DFT results

compound; case; theory; average carrier speed at the Fermi level [×10⁵ m/s]
AlB2-type TaB2; r2SCAN lattice parameters and atomic positions; DFT-HSE06; 11.3